Calculated properties

Crystal & Functional & Remark & Shortest interatomic distance to Mo at the top of the lowest hopping barrier [Å] & Adatom height at the transition state of the easiest hop, relative to the clean surface's outermost atom [Å] & q$_{Bader}$ at the saddle point of the easiest hop [e] & Absolute value of the Hirshfeld-projected spin moment on the adatom, easiest-hop TS [μ_B] \\
\hline
a single Sb adatom on Mo(211) & r²SCAN+rVV10 & the slab's magnetism may be an artefact & 2.78 & 1.58 & -0.47 & 0.01 \\